Computed values

SrEuI4 [P2/m]
functional: r2SCAN+rVV10 shifted to the HSE06 gap
optical absorption edge at 1 μm⁻¹ (direct transitions only): 3.27 eV
calculated E_onset − Eg: 0.07 eV
optical absorption edge at 10 μm⁻¹ (direct transitions only): 6.69 eV
direct absorption coefficient at 589 nm: 0.00 per μm
ideal solar cell efficiency η (thickness L = 0.5 μm, direct absorption): 2.4 %

Sr2P2Se6 [P21/c]
functional: r2SCAN+rVV10 shifted to the HSE06 gap
optical absorption edge at 1 μm⁻¹ (direct transitions only): 3.35 eV
calculated E_onset − Eg: 0.17 eV
optical absorption edge at 10 μm⁻¹ (direct transitions only): 3.51 eV
direct absorption coefficient at 589 nm: 0.00 per μm
ideal solar cell efficiency η (thickness L = 0.5 μm, direct absorption): 2.2 %